Simulation summary

trigonal Ga$_2$AlPAs$_2$ [P3m1, trigonal], under 4 GPa pressure by GFN1-xTB (tight binding) → cell volume per atom 21.6 Å3/atom
trigonal La-Au-Zn-Al compound LaAu$_2$ZnAl$_2$ [P$\bar{3}$m1, trigonal] by DFT (r2SCAN) → cell volume per atom 20.1 Å3/atom
hexagonal Mg$_3$AuGa$_3$Ge$_2$ (magnesium gold gallium germanide) [P$\bar{6}$2m, hexagonal] by mBEEF → calculated band gap 0.00 eV
tetragonal Na$_2$MoOBr$_5$ [I4mm, tetragonal] by DFT (LDA) (remark: not the ground state) → largest local spin magnetic moment μ$_{spin}$ 0.844 μ_B
monoclinic InGa$_3$As$_3$P [Pm, monoclinic] by PET-OMat-S (machine-learned potential) → lowest q = 0 optical phonon frequency ν$_{opt}$ (minus sign if imaginary) 48.99 cm-1
rhombohedral GaAlN$_2$ (gallium aluminum nitride) [R$\bar{3}$m, rhombohedral], uniaxial strain ε = +2.4% along [11$\bar{2}$0] by DFT (PBEsol) (remark: doubtful: two programs disagree under PBEsol) → 300 K lattice thermal conductivity (LTC) transverse to the c axis 14.10 W/(m·K)
FeSi-type PtAl, uniaxial strain ε = +2.4% along [111] by hybrid DFT (HSE06) → lowest q = 0 optical phonon frequency ν$_{opt}$ (minus sign if imaginary) 92.26 cm-1
RbLi2InBr5Cl [P1], at 2 GPa by DFT (PBEsol) → lowest q = 0 optical phonon frequency ν$_{opt}$ (minus sign if imaginary) 44.69 cm-1, direction-averaged optical dielectric constant 3.285, directionally averaged long-wavelength refractive index 1.813
orthorhombic potassium iodate (KIO$_3$) [Pmn2$_1$, orthorhombic] by DFT (r2SCAN) → static relative permittivity 10.5 [experimental value: KIO3 (P1): static permittivity 16.85 (298 K, at 2 MHz)]
W3TaGeSi7 [P4mm] by DFT (PBEsol) → lowest q = 0 optical phonon frequency ν$_{opt}$ (minus sign if imaginary) 87.47 cm-1, phonon contribution to the basal-plane electrical resistivity at 300 K 15.85 μΩ-cm, phonon contribution to the c-axis resistivity at 300 K 31.34 μΩ-cm, electron-phonon interaction constant lambda 0.184, mean free path l$_e$ of conduction electrons at 300 K 17.37 nm
rhombohedral NaLi$_2$BiI$_6$ (sodium lithium bismuth iodide) [R3, rhombohedral], under biaxial strain of +3% in the (0001) plane by PET-OMat-S (machine-learned potential) → strain-induced change in total energy 5.333 meV per atom, mean biaxial stress (tension positive) 0.737 GPa
monoclinic W$_2$SnSe$_3$S$_2$Te [Cm, monoclinic] by optPBE-vdW → E$_{mix}$ (ref. W$_2$SnS$_5$Te and W$_2$SnSe$_5$Te, both Cm) -3.201 meV per atom
Hf3TiC4 [Pmmm] by PET-OMat-S (machine-learned potential) → modulus of rigidity (Hill average) 162.0 GPa, Young's modulus (Voigt–Reuss–Hill average) 394.2 GPa, Voigt-Reuss-Hill Poisson ratio ν$_{VRH}$ 0.217, polycrystalline longitudinal elastic wave velocity v$_l$ 6.404 km s⁻¹, isotropic aggregate V$_S$ 3.850 km s⁻¹, elastic Debye temperature θ$_D$ 553.9 K
Sc3InY2N6 [P3m1] by r2SCAN+SOC → direction-averaged hole mass m$_h$ (harmonic mean) 0.612 m₀
monoclinic CsRbOsO$_2$F$_4$ [Cm, monoclinic] by DD-r2SCANH → calculated band gap 5.72 eV
tetragonal Y-Zn-In compound Y$_2$ZnIn [P4/mmm, tetragonal] by vdW-DF-cx → formation energy per atom -0.47 eV per atom
KLiHgS2 [I-4m2] by DFT (LDA) → cell volume per atom 21.2 Å3/atom
orthorhombic Pt-Au-Zn-Hg compound Pt$_3$Au$_6$ZnHg$_2$ [Cmm2, orthorhombic], under biaxial strain of -1% in the (100) plane by GAM (remark: doubtful) → strain-induced change in total energy 1.288 meV per atom
orthorhombic Y-Au compound Y$_3$Au$_2$ [Cmmm, orthorhombic] by DFT (PBEsol) → lowest q = 0 optical phonon frequency ν$_{opt}$ (minus sign if imaginary) 61.02 cm-1, electron-phonon interaction constant lambda 0.672, mean free path l$_e$ of conduction electrons at 300 K 2.880 nm
hexagonal Y$_2$LaSi$_6$ (yttrium lanthanum silicide) [P6/mmm, hexagonal] by DFT (PBEsol) → crystallographic density D$_x$ 4.626 g/cm³, mean NN distance 2.572 Å, unit-cell edge length a 7.086 Å, c-axis lattice parameter 4.006 Å, average Y-site bond length (12 nearest neighbors) 3.087 Å
orthorhombic Ta-Ni compound TaNi$_5$ [Cmmm, orthorhombic] by DFT (r2SCAN) → near-Fermi-level density of states (DOS, window half-width ≈ 0.2 eV) 0.795 states/eV per atom, modulus of rigidity (Hill average) 98.40 GPa, Young's modulus (Voigt–Reuss–Hill average) 258.9 GPa, Voigt-Reuss-Hill Poisson ratio ν$_{VRH}$ 0.315, polycrystalline longitudinal elastic wave velocity v$_l$ 5.651 km s⁻¹, isotropic aggregate V$_S$ 2.934 km s⁻¹
orthorhombic ZrHf$_2$C$_2$ (zirconium hafnium carbide) [Immm, orthorhombic] by hybrid DFT (HSE06) → near-Fermi-level density of states (DOS, window half-width ≈ 0.2 eV) 0.375 states/eV per atom
TiCoZn [Cmcm], on the lattice of ZrCoZn by hybrid DFT (HSE06) → near-Fermi-level density of states (DOS, window half-width ≈ 0.2 eV) 0.400 states/eV per atom
monoclinic SnPtS$_3$Se [Cm, monoclinic], uniaxial strain ε = +1% along [001] by r2SCAN+D3(BJ) → unit-cell edge length a 13.10 Å, length of lattice vector b 3.629 Å, c-axis lattice parameter 6.350 Å, crystallographic density D$_x$ 6.092 g/cm³, mean NN distance 2.452 Å, d$_{min}$(Sn–first shell) 2.558 Å
orthorhombic LaAlTa$_2$O$_8$ (lanthanum aluminum tantalum oxide) [Cmmm, orthorhombic] by mBEEF → direction-averaged hole mass m$_h$ (harmonic mean) 2.980 m₀
hexagonal tungsten phosphide (WP) [P$\bar{6}$m2, hexagonal] by hybrid DFT (HSE06) → calculated band gap 0.00 eV [experimental value: WP (B31, Pnma): band gap 0 eV (a metal, no gap)]
BaIrRh [Imma] by MS-B86bl → calculated band gap 0.00 eV
K3RbI4 [Cmmm] by PET-MAD-S 1.6+D3(BJ) (machine-learned potential) → cell volume per atom 44.4 Å3/atom
monoclinic Hf$_2$ZrSe$_4$S$_2$ [Cm, monoclinic] by GW (G0W0@r2SCAN) → calculated band gap 1.43 eV
hexagonal TiZr$_3$Nb$_2$N$_6$ (titanium zirconium niobium nitride) [P$\bar{6}$m2, hexagonal] by optB88-vdW → near-Fermi-level density of states (DOS, window half-width ≈ 0.4 eV) 0.401 states/eV per atom
monoclinic Lu$_4$N$_2$S$_2$Se [C2/m, monoclinic], using the Y$_4$N$_2$S$_2$Se cell parameters by DFT (PBEsol) → calculated smallest valence-to-conduction band gap at the same k-point 1.538 eV
orthorhombic Pt-Cu-Al compound PtCuAl [Imm2, orthorhombic] by r2SCAN+rVV10 → cell volume per atom 13.4 Å3/atom